Computed values

ScZn2Al [Ama2] | r²SCAN | imaginary part of the dielectric constant due to interband transitions at 3 eV 12 | imaginary part of the dielectric constant due to interband transitions at 5 eV 11
Zr₃CTe₃ [P2₁/m] | r²SCAN | imaginary part of the dielectric constant due to interband transitions at 3 eV 10 | imaginary part of the dielectric constant due to interband transitions at 5 eV 10
Pd₆Zn₅Si [Immm] | r²SCAN | imaginary part of the dielectric constant due to interband transitions at 0.5 eV 70 | imaginary part of the dielectric constant due to interband transitions at 0.75 eV 46 | imaginary part of the dielectric constant due to interband transitions at 1 eV 25 | imaginary part of the dielectric constant due to interband transitions at 1.25 eV 14 | imaginary part of the dielectric constant due to interband transitions at 1.5 eV 9.7 | imaginary part of the dielectric constant due to interband transitions at 2 eV 7.6
BaCaGa2Si2 [P63/mmc] | r²SCAN | imaginary part of the dielectric constant due to interband transitions at 0.5 eV 14 | imaginary part of the dielectric constant due to interband transitions at 0.75 eV 17 | imaginary part of the dielectric constant due to interband transitions at 1 eV 7.3 | imaginary part of the dielectric constant due to interband transitions at 1.25 eV 6.4 | imaginary part of the dielectric constant due to interband transitions at 1.5 eV 5.3 | imaginary part of the dielectric constant due to interband transitions at 2 eV 11
Pd12Al3Bi [P4/mmm] | r²SCAN | imaginary part of the dielectric constant due to interband transitions at 0.5 eV 52 | imaginary part of the dielectric constant due to interband transitions at 0.75 eV 37 | imaginary part of the dielectric constant due to interband transitions at 1 eV 31 | imaginary part of the dielectric constant due to interband transitions at 1.25 eV 39 | imaginary part of the dielectric constant due to interband transitions at 1.5 eV 42 | imaginary part of the dielectric constant due to interband transitions at 2 eV 29
Ca₄Mg₂Zn₃ [C2/m] | r²SCAN | imaginary part of the dielectric constant due to interband transitions at 3 eV 4.9 | imaginary part of the dielectric constant due to interband transitions at 5 eV 3.3
Sc2Ti4Si3N3 [C2/c] | r²SCAN | imaginary part of the dielectric constant due to interband transitions at 3 eV 12 | imaginary part of the dielectric constant due to interband transitions at 5 eV 10
CrZn4 [I4/m] | r²SCAN | imaginary part of the dielectric constant due to interband transitions at 0.5 eV 55 | imaginary part of the dielectric constant due to interband transitions at 0.75 eV 55 | imaginary part of the dielectric constant due to interband transitions at 1 eV 56 | imaginary part of the dielectric constant due to interband transitions at 1.25 eV 37 | imaginary part of the dielectric constant due to interband transitions at 1.5 eV 26 | imaginary part of the dielectric constant due to interband transitions at 2 eV 21